DFT results

PtB (I41/amd) was studied in RPA@r2SCAN, where its formation energy per atom equals 0.18 eV per atom. monoclinic CoRuAg$_{16}$ (C2/m, monoclinic) was studied in MACE-MPA-0 (machine-learned potential), where its formation energy per atom equals 0.19 eV per atom. rhombohedral Pb$_{3}$Si$_{3}$C$_{8}$ (R3m, rhombohedral) was studied in DFT-r2SCAN, where its formation energy per atom equals 1.05 eV per atom. Within DFT-PBEsol, monoclinic TlCu$_{3}$Se$_{2}$ (C2/m, monoclinic) is found to have a formation energy per atom of -0.17 eV per atom. orthorhombic Sn$_{2}$Si$_{4}$C$_{3}$Ge$_{3}$ (Pmm2, orthorhombic) was studied in BEEF-vdW (remark: doubtful: it includes the strain energy of another functional's geometry), where its formation energy per atom equals 0.38 eV per atom. trigonal sodium chromium disulfide (P$\bar{3}$m1, trigonal) was studied in r2SCAN-L, where its formation energy per atom equals -1.20 eV per atom. Within DFT-HSE06, Ca6Y2O (Fm-3m) is found to have a formation energy per atom of -0.43 eV per atom. orthorhombic Ag$_{2}$CdPbSSe$_{3}$ (Amm2, orthorhombic) was studied in DFT-r2SCAN, where its formation energy per atom equals -0.30 eV per atom.